Simulation summary

Calculations on the (010) surface of TiTaCoAl3 (space group Amm2) (5.5 Å thick film) with DFT (r2SCAN) yield a γ_surf of 2.25 J/m2.
Calculations on CuSe2 (space group Pnnm) with DFT (PBE) yield a D(E) averaged from about 0.4 eV below to about 0.4 eV above EF of 0.494 states/eV per atom.
With DFT (PBE), we obtain for the (10-10) surface of AlN (10.8 Å thick film) a γ_surf of 2.12 J/m2.
Calculations on ZrSSe (space group P3m1) with PBE+D3(BJ) yield a V/N of 23.1 Å^3/atom.
Calculations on a sheet of SnSSe (space group C2/m) (2 layers) with DFT-LDA yield a VBM depth below vacuum of 6.31 eV.
With DFT (r2SCAN), we obtain for the (100) surface of ZrTi4N5 (space group C2/m) (17.5 Å film) a WF of 3.85 eV.
Calculations on a neutral Mg vacancy (6-fold site) in Mg2Pd3O8 (space group P63mc) (26-atom cell) with DFT (PBEsol) yield a total magnetization of the cell of 2 μB and a maximum local spin moment of 0.164 μB.
With WC, we obtain for a neutral Bi vacancy in ScBiAl2O6 (space group R3) (40-atom cell, from the pure elements) (remark: doubtful: it includes the strain energy of another functional's geometry) an energy of formation of 5.05 eV.